We ran HSE06 hybrid DFT on Sr4GeS5 in I4/mmm and found that its calculated band gap Eg is 1.84 eV.